First-principles data

SrHgSn (P6_3mc)
functional: r2SCAN
D(EF) with spin-orbit interaction: 0.08 per eV per atom

Sr2CuAuAl4 (Amm2)
functional: r2SCAN
D(EF) with spin-orbit interaction: 0.40 per eV per atom

Mg2MoPt9 (P4/mmm)
functional: r2SCAN
D(EF) with spin-orbit interaction: 0.72 per eV per atom

NbPd6Bi (P4/mmm)
functional: r2SCAN
D(EF) with spin-orbit interaction: 0.55 per eV per atom

Mg2HfIn4 (Cmmm)
functional: r2SCAN
D(EF) with spin-orbit interaction: 0.36 per eV per atom

Ti2TaRh3 (P2/m)
functional: r2SCAN
D(EF) with spin-orbit interaction: 0.87 per eV per atom
cohesive energy per atom with spin-orbit coupling (SOC): 6.11 eV atom⁻¹

UOs2 (P63/mmc)
functional: r2SCAN
D(EF) with spin-orbit interaction: 1.28 per eV per atom

ScTiSb (P4/nmm)
functional: r2SCAN
D(EF) with spin-orbit interaction: 0.73 per eV per atom

TlCrGeTe3 (P2_1/m)
functional: r2SCAN+rVV10
D(EF) with spin-orbit interaction: 0.10 per eV per atom

Mg3RhAu2In3 (P-62m)
functional: r2SCAN
D(EF) with spin-orbit interaction: 0.34 per eV per atom

La3Pd2Sn4 (C2/m)
functional: r2SCAN
D(EF) with spin-orbit interaction: 0.52 per eV per atom

Sc4SnCBi (Cmcm)
functional: r2SCAN
D(EF) with spin-orbit interaction: 0.71 per eV per atom

Ba2CePaN4 (P2/m)
functional: r2SCAN
D(EF) with spin-orbit interaction: 0.48 per eV per atom

CrSn2Se4 (Pbam)
functional: r2SCAN
D(EF) with spin-orbit interaction: 0.38 per eV per atom

VO2Te (C2/m)
functional: r2SCAN+U+rVV10
D(EF) with spin-orbit interaction: 0.31 per eV per atom

Mg4HfIn5 (P4/mmm)
functional: r2SCAN
D(EF) with spin-orbit interaction: 0.44 per eV per atom